DFT results

At the AFQMC on cohesion (with the RPA's size correction) level, ZnAl2Te4 (space group I-4) shows an AFQMC cohesive energy of 3.167 eV/atom and a relative correlation contribution to the cohesive energy of 43 %.

According to AFQMC on cohesion (with the RPA's size correction), defect chalcopyrite HgGa2S4 has an AFQMC cohesive energy of 3.345 eV/atom and a relative correlation contribution to the cohesive energy of 44 %.

According to AFQMC on cohesion (with the RPA's size correction), CsNaCdS2 (space group I-4m2, no. 119) has an AFQMC cohesive energy of 2.94 eV/atom and a relative correlation contribution to the cohesive energy of 37 %.

At the AFQMC on cohesion (with the RPA's size correction) level, chalcopyrite MgSnP2 shows an AFQMC cohesive energy of 3.43 eV/atom and a relative correlation contribution to the cohesive energy of 47 %.